According to GGA-PBEsol, a neutral niobium-on-titanium antisite in TiTaNbC3 (No. 44) (simulation box of 30 atoms) has a density of states within about 0.4 eV of the Fermi level of 0.314 states/eV per atom.

According to r²SCAN, a neutral interstitial hydrogen atom in A15 triniobium germanide (simulation box of 32 atoms) (remark: doubtful) has a density of states within about 0.4 eV of the Fermi level of 0.876 states/eV per atom.

At the GGA-PBEsol level, PdCd3 (Pm-3m) shows a density of states within about 0.4 eV of the Fermi level of 0.321 states/eV per atom.

According to TPSS, PtPdSi (No. 216) (remark: doubtful) has a density of states within about 0.4 eV of the Fermi level of 0.378 states/eV per atom.

According to optB88-vdW, HfPtS2Te2 (No. 6) has a density of states within about 0.4 eV of the Fermi level of 0.199 states/eV per atom.

At the GGA-PBEsol level, CaTi2O4 (No. 63) shows a density of states within about 0.4 eV of the Fermi level of 0.414 states/eV per atom.

According to GGA-PBE, HfWIr2O8 (No. 47) has a density of states within about 0.4 eV of the Fermi level of 0.402 states/eV per atom.

According to r²SCAN, In5AlN2Sb4 (Pm) has a density of states within about 0.4 eV of the Fermi level of 0.146 states/eV per atom.